| Compound | System | Theory | Remark | Result |
|---|---|---|---|---|
| clean TiN(100) surface | reaction C2H5O* → C2H5* + O* at a full inhibitor layer of ethanol (bound by EtOH → C2H5O* + ½ H2; 6.7 per nm²), in-plane cell area 1.78 nm² | transition-state theory on r2SCAN+rVV10 | this method missed its lab check on layers' densities and losses; with estimated vibrations | E_a(forward, 250 °C) in the Arrhenius rate law 1.92 eV; common logarithm of the preexponential factor (in s⁻¹) of the forward rate constant at 250 °C 13.8; log10[k₊ (s⁻¹)] for the forward reaction at 250 °C -4.7; log10 of the one-way (forward) rate per site in s⁻¹ at 250 °C, with no reverse reaction -4.7 |
| clean tungsten (110) surface | (diisopropylamino)silane adsorbed on a full inhibitor layer of aniline (bound by aniline → C6H6N* + ½ H2; 2.7 per nm²), A = 1.48 nm², P = 10 Pa | transition-state theory on rev-vdW-DF2//r2SCAN+rVV10 | not checked against measurements; the inhibitors move aside, over an unknown barrier; with estimated vibrations | log10 θ_mol,eq (fractional, non-reactive) at 250 °C -0.5 |
| amorphous Ta2O5 with 4.7 OH/nm² after CpRu(CO)2Et reacts as O-H* + RuCpEt(CO)2 → O-Ru(C5H5)(CO)2* + C2H6 | reaction Ru(C5H5)(CO)2* + H2 → RuH(CO)2* + CpH, in-plane cell area 1.27 nm² | HSE06-D3(BJ)//r2SCAN+rVV10 | not checked against measurements; a higher saddle may lie on the way; one patch of a glass that a learned potential made; the slab has a lower form | activation barrier relative to the adsorbed state 1.29 eV; energy of the transition state with respect to the separated reactants 1.19 eV |
| a-HfO2 with a surface OH coverage of 6.7 per nm² | reaction Hf(NMe2)4 → HfC8H24N4(H)* (in which the surface's O-H bond parts, with what it took from the surface in brackets; Hf(NMe2)4 = tetrakis(dimethylamido)hafnium) at a full inhibitor layer of octylphosphonic acid (bound by OctPO3H2 + OH* → PC8H17O3* + H* + H2O; 5.0 per nm²), A = 1.19 nm², P = 10 Pa | transition-state theory on r2SCAN+rVV10 | not checked against measurements; from a constrained structure, not a true saddle; one patch of a glass that a learned potential made; the reference layer relaxed to a lower form; with estimated vibrations | log10 of the frequency factor for reaction of the adsorbed molecule in s⁻¹ at 250 °C 9.9; log10 of the surface reaction rate constant relative to the adsorbed state, k in s⁻¹, T = 250 °C -83.8 |
| Cp2MoH2-exposed amorphous TiO2 (4.1 OH·nm⁻²) carrying O-MoH(C5H5)2* from reaction with O-H*, with H2 released | reaction MoH(C5H5)2* + H2 → MoH2(C5H5)2* + H* (with that H on an atom that held the fragment, and then MoC10H12 leaves to the gas), A = 1.46 nm², P = 10 Pa | transition-state theory on r2SCAN+rVV10 | not checked against measurements; an approximate top, which may be no true saddle; one patch of a glass that a learned potential made; with estimated vibrations | Arrhenius E_a of the reaction from the adsorbed state at 250 °C 0.73 eV; log10 of the frequency factor for reaction of the adsorbed molecule in s⁻¹ at 250 °C 11.3; log10 of the surface reaction rate constant relative to the adsorbed state, k in s⁻¹, T = 250 °C 4.3; lg(k_rev/s⁻¹), T = 250 °C 1.4; log10 of the reactive sticking coefficient at 250 °C -8.1 |
| clean (010) surface of orthorhombic NiSi (Pnma, b < a and b < c) | reaction Ru(EtCp)2 → C14H17Ru* + H* (by C-H scission; Ru(EtCp)2 = bis(ethylcyclopentadienyl)ruthenium), in-plane cell area 1.13 nm² | r2SCAN+rVV10 | crowded by its periodic images; the slab has a lower form | Bader charge of the reacting Ni atom at the transition state -0.13 e; Bader charge of the reacting C atom at the transition state -0.20 e; Bader charge of the reacting H atom at the transition state -0.03 e |
| a-SiO2 with a surface OH coverage of 4.1 per nm² | reaction [C8H18O3P]* + Ru(tmm)(CO)3 → [C8H18O3P]Ru(tmm)(CO)2* + CO (Ru(tmm)(CO)3 = tricarbonyl(trimethylenemethane)ruthenium) at a full inhibitor layer of octylphosphonic acid (bound by OctPO3H2 + OH* → PC8H18O3* + H2O; 4.1 per nm²), less one molecule per cell,, in-plane cell area 1.45 nm² | optB88-vdW//r2SCAN+rVV10 | not checked against measurements; an unconfirmed saddle; one patch of a glass that a learned potential made; the reference layer relaxed to a lower form; the slab has a lower form | energy of the transition state with respect to the separated reactants 1.42 eV; activation barrier relative to the adsorbed state 2.18 eV |
| clean molybdenum (110) surface | reaction MoF6 → MoF4* + F* + F* at a full inhibitor layer of butanethiol (bound by BuSH → C4H9S* + ½ H2; 5.9 per nm²), in-plane cell area 1.54 nm² | optB88-vdW//r2SCAN+rVV10 | not checked against measurements; the inhibitors move aside, over an unknown barrier; the top may be a constrained point on the way into the layer | energy of the transition state with respect to the separated reactants 0.25 eV |
| amorphous Al2O3 with 7.2 OH per nm² | reaction O-H* + Si3H8 → O-SiH2(SiH3)* + SiH4, 1.11 nm² cell, gas at 10 Pa | transition-state theory on ωB97M-V//r2SCAN+rVV10 | r2SCAN+rVV10 missed its lab check on sticking probabilities; includes a surface proton's move; one patch of a glass that a learned potential made; other bonds change too; the slab has a lower form; with estimated vibrations | Arrhenius E_a of the reaction from the adsorbed state at 250 °C 1.09 eV |
| clean CoSi2(111) terminated by a Si-Co-Si trilayer | reaction Mo(CO)6 → Mo(CO)5* + CO*, A = 1.10 nm², P = 10 Pa | transition-state theory on rev-vdW-DF2//r2SCAN+rVV10 | this method missed its lab check on sticking probabilities; a higher saddle may lie on the way; a lower, reacted state exists; other bonds change too | lg(k_rev/s⁻¹), T = 250 °C 3.2 |
| clean ruthenium (0001) surface | tricarbonyl(trimethylenemethane)ruthenium adsorbed on a full inhibitor layer of octylphosphonic acid (bound by OctPO3H2 → PC8H18O3* + ½ H2; 5.7 per nm²), in-plane cell area 1.57 nm² | r2SCAN+rVV10 | - | shortest distance from the molecule's C to an inhibitor's H 2.72 Å; elevation of the precursor's Ru above the highest non-hydrogen atom of the undisturbed layer 2.9 Å; net molecular charge in the adsorbed state (Bader partitioning) -0.01 e |
| amorphous Si3N4 with surface densities of 4.3 NH2 and 4.3 NH per nm² | reaction Mo(CO)6 → Mo(CO)5* + CO at a full inhibitor layer of octylphosphonic acid (bound by OctPO3H2 + NH2* → PC8H18O3* + NH3; 4.3 per nm²), less one molecule per cell,, in-plane cell area 1.16 nm² | HSE06-D3(BJ)//r2SCAN+rVV10 | not checked against measurements; a structure isn't fully relaxed; from a constrained structure, not a true saddle; its edge-sharing tetrahedra may be unusually reactive; one patch of a glass that a learned potential made; the reference layer relaxed to a lower form; the slab has a lower form | energy of the transition state with respect to the separated reactants 5.67 eV; activation barrier relative to the adsorbed state 6.20 eV; inhibitor-induced shift in transition-state energy (inhibited minus uninhibited surface, each at its best site) 5.18 eV |